Computed values

Calculations on the Ag-Zn-Ga compound Ag9ZnGa2 (P4/mmm) with DFT-r2SCAN yield an interband imaginary permittivity ε″ at 3 eV of 2.9 and an interband imaginary permittivity ε″ at 5 eV of 4.0.